DFT results

At the r2SCAN+rVV10 level, a surface Cu atom (bonded to 8 Cu, and to N of the adsorbate; 0.1 Å above the adsorbate-free surface's top heavy atom; one of 2 alike) beside intact adsorbed NH2 on Cu(100) (clean surface) (surface concentration Γ = 0.99 nm⁻²) shows a shortest Cu–Cu bond of 2.48 Å, an upper end of the Cu–Cu bond-length range of 2.64 Å and a Cu–N(ads) bond length of 1.94 Å.